Simulation summary

## Cu2CdSnTeSe3 in Cm
r2SCAN+rVV10 results
vibrational free energy F_vib at T = 50 K: 23 meV atom⁻¹
vibrational free energy F_vib at T = 100 K: 16 meV atom⁻¹
vibrational free energy F_vib at T = 200 K: -10 meV atom⁻¹
vibrational free energy F_vib at T = 298 K: -47 meV atom⁻¹
vibrational free energy F_vib at T = 600 K: -205 meV atom⁻¹
vibrational free energy F_vib at T = 1000 K: -475 meV atom⁻¹

## strontium calcium aluminum arsenide (Sr2CaAl2As4) in C2/m
r2SCAN + SOC results
remark: The undoped crystal's own electrons and holes change the coefficient by 10 μV/K or more up to 10¹⁸ per cm³ at 600 K and up to 10¹⁹ at 900 K, and the second set's often at heavier doping and lower temperature too. Those values, of which some even have their sign reversed, hang on the gap, and on giving electrons and holes the same relaxation time. r2SCAN usually makes a gap too narrow. HSE06 gives these bands a gap of 0.78 eV
intrinsic carrier concentration n_i at T = 300 K: 3.8e+14 cm^-3
intrinsic carrier concentration n_i at T = 600 K: 2.4e+17 cm^-3
intrinsic carrier concentration n_i at T = 900 K: 2.8e+18 cm^-3

## half-Heusler ErAuSn in F-43m, calculated at 600 K
DFT-r2SCAN results
lattice thermal conductivity: 3.5 W/(m·K)
k_L (no isotope scattering): 3.6 W/(m·K)
κ_lat (grain size 100 nm): 2.4 W/(m·K)
lattice thermal diffusivity α_L: 2.1 mm²/s
volumetric heat capacity at constant volume: 1.69 MJ/(m³ K)
specific-heat-weighted anharmonic phonon linewidth in percent of frequency: 1.6

## Al2O3 in Pbcn, holes
HSE06 + SOC results
absolute Seebeck coefficient S(T = 900 K) at doping level N = 1e+18 cm⁻³: 869 μV/K
absolute Seebeck coefficient S(T = 900 K) at doping level N = 1e+19 cm⁻³: 671 μV/K
absolute Seebeck coefficient S(T = 900 K) at doping level N = 1e+20 cm⁻³: 474 μV/K
absolute Seebeck coefficient S(T = 900 K) at doping level N = 1e+21 cm⁻³: 284 μV/K